| Crystal | Space group | Case | Theory | E_vac − E_VBM [eV] |
|---|---|---|---|---|
| KSnAs | - | (10-10) film, about 7 Å thick | WC | 3.19 |
| ordered Ge0.25Si0.75 | No. 156 | (11-20) surface, 7.8 Å film, hydrogen-capped | DFT (PBEsol) | 4.82 |